{"formula": "rhombohedral Hg3Zn2S5", "sg": "R3m", "xc": "Stillinger-Weber (force field)", "lowest zone-center optical phonon frequency (negative if imaginary) [cm-1]": 34.22}
{"formula": "monoclinic CdBi2O4", "sg": "C2/m", "xc": "MACE-MPA-0 (machine-learned potential)", "lowest zone-center optical phonon frequency (negative if imaginary) [cm-1]": -48.19}
{"formula": "tetragonal Sb2PBi", "sg": "I-42d", "xc": "PET-OMAD-S (machine-learned potential)", "lowest zone-center optical phonon frequency (negative if imaginary) [cm-1]": -31.34}
{"formula": "SbPSe", "sg": "P4/nmm", "xc": "PET-OMat-S (machine-learned potential)", "lowest zone-center optical phonon frequency (negative if imaginary) [cm-1]": -279.5}
{"formula": "tetragonal MnNiAl2", "sg": "P4/mmm", "xc": "PBEsol", "lowest zone-center optical phonon frequency (negative if imaginary) [cm-1]": 184.7}
{"formula": "TaMoN2", "sg": "P-6m2", "xc": "PBEsol", "lowest zone-center optical phonon frequency (negative if imaginary) [cm-1]": 157.0}
{"formula": "rhombohedral Ag3GeF7", "sg": "R3m", "xc": "PET-MAD-S 1.6 (machine-learned potential)", "lowest zone-center optical phonon frequency (negative if imaginary) [cm-1]": 50.35}
{"formula": "hcp Lu", "case": "+1.5% [11-20] uniaxial strain, lateral dimensions fixed", "xc": "r2SCAN", "lowest zone-center optical phonon frequency (negative if imaginary) [cm-1]": 68.77}
{"formula": "orthorhombic In5AlP4Sb2", "sg": "Pmm2", "xc": "PET-OMat-S (machine-learned potential)", "lowest zone-center optical phonon frequency (negative if imaginary) [cm-1]": 38.95}
{"formula": "rhombohedral NaLiSn2Cl6", "sg": "R3", "xc": "PBEsol", "lowest zone-center optical phonon frequency (negative if imaginary) [cm-1]": 55.63, "average high-frequency dielectric constant": 3.923, "orientationally averaged refractive index in the long-wavelength limit": 1.981, "n_e − n_o": -0.011}
{"formula": "tetragonal ZnLa5S8", "sg": "I-4", "xc": "PET-OMat-S (machine-learned potential)", "lowest zone-center optical phonon frequency (negative if imaginary) [cm-1]": -43.72}
{"formula": "monoclinic MgHfSi2O7", "sg": "C2", "xc": "SevenNet-0 (machine-learned potential)", "lowest zone-center optical phonon frequency (negative if imaginary) [cm-1]": 78.64}
{"formula": "tetragonal BeCo2Si", "sg": "P4/mmm", "xc": "vdW-DF2", "lowest zone-center optical phonon frequency (negative if imaginary) [cm-1]": 163.4}
{"formula": "tetragonal Ac2HfN2Se2", "sg": "I4/mmm", "xc": "PBEsol", "lowest zone-center optical phonon frequency (negative if imaginary) [cm-1]": 67.39, "lowest photon energy hν with α ≥ 10 μm⁻¹ [eV]": 2.423, "reflectance at 589 nm [%]": 29.83, "refractive index at 589 nm": 3.375, "extinction coefficient k at 589 nm": 0.312, "refractive index at 193 nm": 2.181}
{"formula": "tetragonal La2Ir4GaSi3", "sg": "P-4m2", "xc": "SevenNet-0 (machine-learned potential)", "lowest zone-center optical phonon frequency (negative if imaginary) [cm-1]": 47.97}
{"formula": "tetragonal Cs2US4", "sg": "I4/mmm", "xc": "r²SCAN+D4", "lowest zone-center optical phonon frequency (negative if imaginary) [cm-1]": 50.55}
{"formula": "rhombohedral SrTl2Se2O8", "sg": "R-3m", "xc": "HISS+SOC", "lowest zone-center optical phonon frequency (negative if imaginary) [cm-1]": -51.67}
{"formula": "monoclinic Ba4RuAu", "sg": "C2/m", "xc": "PBEsol", "lowest zone-center optical phonon frequency (negative if imaginary) [cm-1]": -56.83}
{"formula": "tetragonal Mo2Cu3", "sg": "P4/nmm", "xc": "PET-OMat-S (machine-learned potential)", "lowest zone-center optical phonon frequency (negative if imaginary) [cm-1]": 29.49}
{"formula": "rhombohedral Mg2AuCu3", "sg": "R-3m", "xc": "EAM (force field)", "remark": "doubtful: it relaxed to a cell whose proportions differ from the given one's by over 8%", "lowest zone-center optical phonon frequency (negative if imaginary) [cm-1]": 38.14}
{"formula": "monoclinic NiAgRu6", "sg": "P2/m", "xc": "r2SCAN", "lowest zone-center optical phonon frequency (negative if imaginary) [cm-1]": 72.44}
{"formula": "trigonal Sc2PdNi3Al2", "sg": "P3m1", "xc": "PET-OMat-S (machine-learned potential)", "lowest zone-center optical phonon frequency (negative if imaginary) [cm-1]": 98.23}
{"formula": "orthorhombic GaAl4As4Sb", "sg": "Imm2", "xc": "PBEsol", "lowest zone-center optical phonon frequency (negative if imaginary) [cm-1]": 50.99}
{"formula": "C4H4O2", "sg": "P-1", "case": "at 4 GPa", "xc": "rVV10", "lowest zone-center optical phonon frequency (negative if imaginary) [cm-1]": 99.79}
{"formula": "KHCl2", "sg": "P21/m", "xc": "r²SCAN+rVV10", "lowest zone-center optical phonon frequency (negative if imaginary) [cm-1]": 42.59}
{"formula": "SrCa3V2O8", "sg": "Amm2", "xc": "SevenNet-0 (machine-learned potential)", "lowest zone-center optical phonon frequency (negative if imaginary) [cm-1]": -101.5}
{"formula": "tetragonal HfZrTi2V2Ru2", "sg": "P-4m2", "xc": "PBEsol", "remark": "not the ground state", "lowest zone-center optical phonon frequency (negative if imaginary) [cm-1]": 100.8}
{"formula": "tetragonal ScPtCu2", "sg": "P4/mmm", "xc": "SevenNet-0 (machine-learned potential)", "remark": "doubtful: it relaxed to a cell whose proportions differ from the given one's by over 8%", "lowest zone-center optical phonon frequency (negative if imaginary) [cm-1]": 96.26}
{"formula": "orthorhombic Cr2CuN", "sg": "Pmmn", "xc": "PET-OMat-S (machine-learned potential)", "lowest zone-center optical phonon frequency (negative if imaginary) [cm-1]": -33.52}
{"formula": "hexagonal Mg4NiPdGe2", "sg": "P-6m2", "xc": "PET-OMat-S (machine-learned potential)", "lowest zone-center optical phonon frequency (negative if imaginary) [cm-1]": 79.85}
{"formula": "AgGa5", "sg": "I4/mcm", "xc": "PBEsol", "lowest zone-center optical phonon frequency (negative if imaginary) [cm-1]": 30.57}
{"formula": "Ba2Pb2Sb2O", "sg": "I4/mmm", "xc": "SevenNet-l3i5 (machine-learned potential)", "lowest zone-center optical phonon frequency (negative if imaginary) [cm-1]": -33.13}